Calculated properties

With a photodiode's simulation (drift-diffusion, with HSE06's gap and AMSET on r²SCAN's bands), we obtain for silver mercury iodide (Ag3HgI3) (C2/m, monoclinic) a bandwidth (BW) as a photodiode of 1.72 GHz, a η × f_3dB of 1.72 GHz, a saturation current density J_sat of 57.9 A/cm² and a QE at 355 nm of 100 %. With r2SCAN, we obtain for the (100) surface plane of TiCuGa2 intermetallic (P4/mmm, tetragonal) a surface energy σ of 1.72 J/m². Calculations on potassium lanthanum telluride (KLaTe2) (R-3m, rhombohedral) (temperature: 300, mass of: K, mass: 85.5) with Boltzmann equation in r²SCAN, with K's mass set to 85.5 yield a share of κ_lat due to interband phonon tunnelling at 300 K (r2SCAN, Boltzmann equation, mass substitution on one element) of 2.74 %, a r2SCAN BTE 4ph share of heat-carrying phonon scattering at T = 300 K with mass substitution on one element of 15.6 %, a mean free path Λ_50 at which the normalized cumulative κ_lat reaches 0.5 (r²SCAN BTE, one element's mass modified, T = 300 K) of 16.3 nm, a lattice thermal conductivity along the a axis at 300 K from the Boltzmann transport equation in r2SCAN with the atomic mass of one element changed of 2.58 W/mK, a κ_l,b (300 K, BTE, r2SCAN, mass substitution on one element) of 2.58 W/mK and a c-axis lattice thermal conductivity at 300 K from the Boltzmann transport equation in r2SCAN with the atomic mass of one element altered of 1.32 W/mK. Calculations on CaNiSi2O6 clinopyroxene with Boltzmann equation in the hybrid HSE06 yield a relative weight of the Wigner coherence term in κ_lat at 300 K (BTE with the HSE06 hybrid functional) of 7.00 % and a phonon ⟨Γ/ω⟩ at 300 K (HSE06, BTE) of 1.50 %. With r2SCAN, we obtain for Ge1 Se2 (I-42d, tetragonal) a ρ of 4.53 g/cm3, a decomposition energy ΔE_d (compound minus competing phases) of 5 meV/atom and a cohesive energy of 3.29 eV atom⁻¹. In the lab, Ge1 Se2 (layered, α-GeS2 type, P21/c) shows a density of 4.39 g/cm³. In the lab, Ge1 Se2 (phase not stated) shows a cohesive energy of 3.14 eV per atom (heats of formation). Calculations on C1 Lu3 O2 (C2/c, monoclinic) with r2SCAN yield a r2SCAN electron-phonon resistivity at 300 K in the lowest-resistivity direction of 14.79 μΩ cm, a resistivity ratio of the least conductive to the most conductive direction at the r2SCAN level of 1.10, a Ziman resistivity ρ_e-ph at T = 77 K (r²SCAN) of 1.39 μΩ cm, a r2SCAN relative temperature coefficient of the electron-phonon resistivity, d(ln ρ)/dT, at 300 K of 0.441 % per K, a r2SCAN Drude scattering time τ at 300 K of 12.8 fs and a ħω_p (r²SCAN) of 4.98 eV. Calculations on the (100) surface plane of silver copper oxide (Ag2Cu2O3) (I41/amd, tetragonal) with r2SCAN yield a surface energy σ of 0.96 J/m². Calculations on Sr2RhO4 (I41/acd) with r2SCAN yield an incompressibility of 134 GPa. With r2SCAN, we obtain for the (100) surface plane of yttrium ruthenium germanide (Y3RuGe2) (Pnma, orthorhombic) a work function of 3.33 eV. With r2SCAN, we obtain for sodium beryllium arsenide (NaBeAs) (P63/mmc, hexagonal) an aa component of the lattice thermal conductivity tensor at 300 K (BTE with r2SCAN force constants) of 14.08 W/mK, a component of the lattice thermal conductivity tensor along b at 300 K (DFT-r2SCAN, BTE) of 14.08 W/mK, a lattice thermal conductivity κ_L in the c direction at 300 K from the phonon BTE with the r2SCAN functional of 3.00 W/mK, a phonon mean free path at 50% cumulative lattice thermal conductivity at 300 K (BTE, r2SCAN) of 29.0 nm, a direction-averaged phonon thermal conductivity of the isotopically pure crystal at 300 K from the Boltzmann transport equation with r2SCAN of 10.39 W/mK and a four-phonon scattering rate of heat-carrying phonons normalized to their total rate at 300 K (Boltzmann equation, r2SCAN functional) of 31.4 %. With r2SCAN, we obtain for yttrium gold oxide (YAuO2) (P63/mmc, hexagonal) an incompressibility of 125 GPa. Calculations on Cu2 Mg1 S3 Se1 Si1 (Cm, monoclinic) with Boltzmann equation in the hybrid HSE06 yield a relative weight of the Wigner coherence term in κ_lat at 300 K (BTE with the HSE06 hybrid functional) of 2.80 %, a ratio of κ_L along the most conductive direction to that along the least conductive at 300 K (Boltzmann transport, HSE06) of 1.17, a lattice contribution to the thermal conductivity at 300 K, minimized over direction (Boltzmann equation, HSE06 hybrid functional) of 4.45 W/mK, a HSE06 average phonon linewidth-to-frequency ratio at 300 K of 2.9 % and an orientationally averaged κ_ph at T = 300 K from the BTE with HSE06 force constants of 4.92 W/mK. With G0W0 from r²SCAN, we obtain for Ge1 O3 Pb1 (R-3, rhombohedral) a computed E_g,dir − E_g (G0W0, no excitonic effects) of 0.19 eV. With r²SCAN+rVV10, we obtain for Ti2NbZn intermetallic (Fm-3m, cubic) a formation energy from the elements of -0.05 eV atom⁻¹. With r2SCAN, we obtain for the (001) surface of Cd2Ge2As3P (C2) a surface energy σ of 0.68 J/m². With r²SCAN+rVV10, we obtain for NbRhP (Pnma) a ρ of 8.91 g/cm3, a decomposition energy ΔE_d (compound minus competing phases) of -68 meV/atom, a cohesive energy of 6.37 eV atom⁻¹ and a Fermi-level density of states of 0.59 per eV per atom.